DFT results

| Formula | Space group | System | Method | Result |
|---|---|---|---|---|
| MgTa2N3 | #193 | S interstitial (S_i) | the study of a defect (r²SCAN, against HSE06's band edges) | defect formation energy for a midgap Fermi level, minimized over the allowed atomic chemical potentials 10.72 eV; interstitial formation energy at mid-gap (elemental reference) 9.33 eV |
| ordered Mg0.5Cd0.5Te | #115 | Au substitutional on Mg (Au_Mg) | the study of a defect (r²SCAN+rVV10, against HSE06's band edges, with one trapped carrier's self-interaction removed) | defect formation energy for a midgap Fermi level, minimized over the allowed atomic chemical potentials 0.72 eV |
| Ba4Ti3O10 | #42 | F interstitial (F_i) | the study of a defect (r²SCAN, against HSE06's band edges) | defect formation energy for a midgap Fermi level, minimized over the allowed atomic chemical potentials 1.13 eV; formation energy of interstitial F at mid-gap, referenced to elemental F -2.71 eV |
| Ba6Ge2O | #14 | Cu interstitial (Cu_i) | the study of a defect (r²SCAN, against HSE06's band edges) | defect formation energy for a midgap Fermi level, minimized over the allowed atomic chemical potentials 0.90 eV; interstitial formation energy at mid-gap (elemental reference) 0.82 eV |
| MoS2 | #194 | P substitutional on S (P_S) | the study of a defect (r²SCAN+rVV10, against HSE06's band edges) | defect formation energy for a midgap Fermi level, minimized over the allowed atomic chemical potentials 0.65 eV |
| BeZnSi2P4 | #82 | O interstitial (O_i) | the study of a defect (r²SCAN, against HSE06's band edges) | defect formation energy for a midgap Fermi level, minimized over the allowed atomic chemical potentials 2.52 eV; interstitial formation energy at mid-gap (elemental reference) -2.10 eV |
| α-PbO2-type SnO2 | Pbcn | Co on Sn's site | the study of a defect (r²SCAN, against HSE06's band edges) | defect formation energy for a midgap Fermi level, minimized over the allowed atomic chemical potentials 1.98 eV |
| Pb8Zr5Ti3O24 | Pm | Sc on Zr's site | the study of a defect (r²SCAN, against HSE06's band edges, with one trapped carrier's self-interaction removed) | defect formation energy for a midgap Fermi level, minimized over the allowed atomic chemical potentials -0.26 eV |
| Ag3Ge5P6 | #217 | Cu interstitial (Cu_i) | the study of a defect (r²SCAN, against HSE06's band edges) | defect formation energy for a midgap Fermi level, minimized over the allowed atomic chemical potentials 1.47 eV; interstitial formation energy at mid-gap (elemental reference) 0.99 eV |
| Ga4SnSb2Se | #121 | Be substitutional on Ga (Be_Ga) | the study of a defect (r²SCAN+rVV10, against HSE06's band edges) | defect formation energy for a midgap Fermi level, minimized over the allowed atomic chemical potentials 1.02 eV |
| In4GeS4 | Pa-3 | Rh on Ge's site | the study of a defect (r²SCAN, against HSE06's band edges, with one trapped carrier's self-interaction removed) | defect formation energy for a midgap Fermi level, minimized over the allowed atomic chemical potentials 2.82 eV |
| Ag6SiO4(SO4) | I41/amd | interstitial F | the study of a defect (r²SCAN, against HSE06's band edges) | defect formation energy for a midgap Fermi level, minimized over the allowed atomic chemical potentials 1.62 eV; interstitial formation energy at mid-gap (elemental reference) -0.90 eV |
| Ag2Ga2SeS3 | #5 | Na substitutional on Ga (Na_Ga) | the study of a defect (r²SCAN, against HSE06's band edges) | defect formation energy for a midgap Fermi level, minimized over the allowed atomic chemical potentials 1.76 eV; defect formation energy at mid-gap on the lowest-energy site under the most favorable growth conditions 1.76 eV |
| zinc-blende AlP | F-43m | Ag on Al's site | the study of a defect (r²SCAN, against HSE06's band edges, with one trapped carrier's self-interaction removed) | defect formation energy for a midgap Fermi level, minimized over the allowed atomic chemical potentials 2.00 eV |
| ordered CdTe0.2Se0.8 | #156 | S interstitial (S_i) | the study of a defect (r²SCAN+rVV10, against HSE06's band edges) | defect formation energy for a midgap Fermi level, minimized over the allowed atomic chemical potentials 1.84 eV; interstitial formation energy at mid-gap (elemental reference) 1.31 eV |
| ordered Hg0.25Cd0.75S | #215 | Ag substitutional on Cd (Ag_Cd) | the study of a defect (r²SCAN+rVV10, against HSE06's band edges) | defect formation energy for a midgap Fermi level, minimized over the allowed atomic chemical potentials 0.70 eV |